Computed values

Sn3GeTe4 [P2/c] by LDA → median photon energy of the optical transitions 1.405 eV